Computed values

We ran DFT (r2SCAN) on Ta6Os [I4/mmm] and found that its formation energy is -0.18 eV/atom.

When Os₂Ir₃Pd₂ [R3̄m] is calculated with DFT (r2SCAN), the formation energy is 0.09 eV/atom.

We ran rev-vdW-DF2 on tetradymite-type Bi2Te2Se [R-3m] and found that its formation energy is -0.29 eV/atom. In the lab, it shows a formation enthalpy of -112 kJ/mol.

When CsAlGeO₄ [Pna2₁] is calculated with DFT (r2SCAN), the formation energy is -2.48 eV/atom.

When PdTi₉O₂₀ [I4̄] is calculated with DFT (r2SCAN), the formation energy is -3.00 eV/atom.

We ran DFT (r2SCAN) on Sc₃CuZn₂N [P4/nmm] and found that its formation energy is -0.76 eV/atom.

We ran DFT (r2SCAN) on Sn₅As₆ [P3̄m1] and found that its formation energy is -0.03 eV/atom.

We ran DFT (r2SCAN) on Hf₈Cu₅Pb₂H₂ [Cmmm] (without spin polarization) and found that its formation energy is -0.16 eV/atom.

We ran DFT (r2SCAN) on SrYScHf₂N₅ [P6₃mc] and found that its formation energy is -1.88 eV/atom.

We ran DFT (r2SCAN) on Rh₁₅Pt₈Sn₅ [R3̄m] and found that its formation energy is -0.23 eV/atom.

When CaInN [P4/nmm] is calculated with r2SCAN+rVV10, the formation energy is -0.73 eV/atom.

When Sr₂BiI [C2/c] is calculated with r2SCAN+rVV10, the formation energy is -1.48 eV/atom.

When Mg₃₂Pt₁₇ [P4̄m2] is calculated with DFT (r2SCAN), the formation energy is -0.73 eV/atom.

When Ca4Ru6O19 [I23] is calculated with DFT (r2SCAN), the formation energy is -1.72 eV/atom.

When Hf₃Ti₂C [P6₃/mmc] is calculated with DFT (PBEsol), the formation energy is -0.29 eV/atom.

We ran DFT (r2SCAN) on Ba₃HfO₅ [Amm2] and found that its formation energy is -3.26 eV/atom.

When LiCo4AlO8 [F-43m] is calculated with hybrid DFT (HSE06), the formation energy is -1.78 eV/atom.

When SrTh2(CN2)2N2 [R-3m] is calculated with DFT (r2SCAN), the formation energy is -1.29 eV/atom.

We ran r2SCANh on Ba₂₄N₇HF₂₄ [Cm] and found that its formation energy is -2.87 eV/atom.

We ran r2SCAN+rVV10 on YSbSe2 [R-3m] and found that its formation energy is -1.22 eV/atom.

We ran r2SCAN+rVV10 on CsCu₃S₂ [P3̄m1] and found that its formation energy is -0.59 eV/atom.

We ran DFT (r2SCAN) on Pt₂ThO₆ [P3̄1m] and found that its formation energy is -1.76 eV/atom.

We ran DFT (r2SCAN) on RhAuSn₃ [R3m] and found that its formation energy is -0.21 eV/atom.

We ran HSEsol on MgZn₄Se₅ [Imm2] and found that its formation energy is -0.95 eV/atom.